monoclinic C12H12MnN10O2 (space group P21/c, No. 14) by r2SCAN+rVV10 => mean Bader basin volume V_Bader of Mn 10.5 Å3, mean Bader basin volume V_Bader of C 9.9 Å3, mean Bader basin volume V_Bader of O 18.4 Å3, mean Bader basin volume V_Bader of N 13.3 Å3, mean Bader basin volume V_Bader of H 5.0 Å3
ScCo6Si4 (space group P-6m2) by r2SCAN => mean Bader basin volume V_Bader of Sc 10.4 Å3, mean Bader basin volume V_Bader of Co 12.0 Å3, mean Bader basin volume V_Bader of Si 11.6 Å3